Simulation summary

[rev-vdW-DF2] decomposition of adsorbed Mo(C₆H₆)(CO)₂ to adsorbed Mo(CO)₂ and adsorbed C₆H₆ on the Mo(110) surface (remark: a much lower path may exist; DFT didn't follow the whole path): Mo-C distance in the transition state (breaking bond) = 3.48 Å, magnitude of the transition state's imaginary frequency (rigid slab) = 102 cm-1, net Bader charge on the adsorbate in the transition state = -3.05 e, zero-point correction to the forward barrier = -0.17 eV